First-principles data

spinel CdSc2S4 by LDA -> conduction-band effective mass 0.21 mₑ
C2 Si1 Ti1 (P3m1, #156) by PBEsol -> conduction-band effective mass 0.91 mₑ